Task: estimate the PBEsol result for Ga4AlN5 (R3m, no. 160) (+2.25% shear, axes [1-100] and [0001]).
Answer: mean electron mass 0.19 electron masses

Task: estimate the r²SCAN result for ZnInAlO4 (Imma, no. 74) (-1.5% axial strain in the [010] direction).
Answer: mean electron mass 0.28 electron masses

Task: estimate the PBE+D3(BJ) result for W2Mo2S3Se5 (Cm, no. 8) (biaxially strained by +2% in the (100) plane).
Answer: mean electron mass 0.59 electron masses

Task: estimate the PBE result for LuBiAl2O6 (Fm-3m, no. 225).
Answer: mean electron mass 0.24 electron masses

Task: estimate the PBE result for Mg5Se4Te (I-4m2).
Answer: mean electron mass 0.19 electron masses

Q: What does r²SCAN give for LuCuSSe (I41md)?
A: The mean electron mass is 0.92 electron masses.

Q: What does PBE+D3 give for zinc silicon nitride (R3m, no. 160)?
A: The mean electron mass is 0.22 electron masses.

Task: estimate the TPSS result for KLiNb2O6 (R32, no. 155).
Answer: mean electron mass 0.49 electron masses

Task: estimate the PBE+D3(BJ) result for HfSSe (C2/m, no. 12) (+3.6% shear, axes [010] and [100]).
Answer: mean electron mass 0.41 electron masses

Q: What does PBE give for CdZn2Te3 (P3m1, no. 156) (-2% axial strain in the [1-100] direction)?
A: The mean electron mass is 0.07 electron masses.

Q: What does PBE+D3(BJ) give for SrGa2As2 (P2_1/c, no. 14)?
A: The mean electron mass is 0.32 electron masses.

Task: estimate the PBEsol result for cubic lithium bismuthide (Fm-3m, no. 225) (-0.75% axial strain in the [111] direction).
Answer: mean electron mass 0.35 electron masses

Q: What does PBEsol give for NaNbS3 (R3c, no. 161)?
A: The mean electron mass is 0.39 electron masses.

Task: estimate the PBE+D3(BJ) result for CdBiO2Cl (P2_1/m, no. 11) (+1% [001] uniaxial strain, lateral dimensions fixed).
Answer: mean electron mass 0.68 electron masses

Q: What does PBE give for beta-Ge3N4 (P63/m)?
A: The mean electron mass is 0.23 electron masses.

Q: What does PBEsol give for scandium tantalate (I-4m2, no. 119) (-3% axial strain in the [100] direction) (remark: doubtful)?
A: The mean electron mass is 0.49 electron masses.

Task: estimate the PBE+D3(BJ) result for CuAu-ordered GaAlAs2 (+3% [100] uniaxial strain, lateral dimensions fixed).
Answer: mean electron mass 0.15 electron masses

Q: What does PBEsol give for a 2D slab of ZrTiSeS3O2 (isotropic in-plane strain of +1%) (remark: doubtful)?
A: The mean electron mass is 0.57 electron masses.

Q: What does r²SCAN give for Sr2HfSnO6 (I4/m, no. 87)?
A: The mean electron mass is 0.39 electron masses.

Task: estimate the PBEsol result for CsRbPtCl6 (F-43m, no. 216).
Answer: mean electron mass 0.76 electron masses

Q: What does PBEsol give for PbIn2O4 (Ama2) (remark: doubtful)?
A: The mean electron mass is 0.95 electron masses.

Q: What does PBE give for AgAlPt3O8 (R3m, no. 160) (biaxially strained by +2% in the (0001) plane) (remark: doubtful)?
A: The mean electron mass is 1.26 electron masses.

Q: What does PBE give for SnSiC2 (P6_3mc, no. 186)?
A: The mean electron mass is 0.32 electron masses.

Task: estimate the MS2 result for Zn2SSe (Cm, no. 8).
Answer: mean electron mass 0.16 electron masses

Task: estimate the vdW-DF result for Hf3GeO8 (P-43m, no. 215).
Answer: mean electron mass 1.56 electron masses

Task: estimate the MS2 result for defect chalcopyrite mercury gallium selenide (I-4, no. 82) (-0.75% axial strain in the [001] direction).
Answer: mean electron mass 0.14 electron masses

Q: What does r²SCAN give for MgCd2Se3 (P2_1, no. 4) (+1% axial strain in the [010] direction)?
A: The mean electron mass is 0.15 electron masses.

Task: estimate the PBE result for Cd4HfSnO8 (P2/m, no. 10) (biaxially strained by -0.5% in the (010) plane).
Answer: mean electron mass 0.18 electron masses

Task: estimate the PBE result for MgHfSi2O7 (C2, no. 5).
Answer: mean electron mass 0.62 electron masses

Task: estimate the r²SCAN result for a 2D slab of Sn2SSe3 (remark: doubtful).
Answer: mean electron mass 0.34 electron masses

Task: estimate the mBJ result for HgZnSTe (P3m1, no. 156).
Answer: mean electron mass 0.10 electron masses

Task: estimate the optB88-vdW result for CsAu2Br3 (Cmcm, no. 63).
Answer: mean electron mass 0.41 electron masses